Fe2NiSb2 [C2/m, #12] by r2SCAN meta-GGA → formation energy per atom 0.05 eV per atom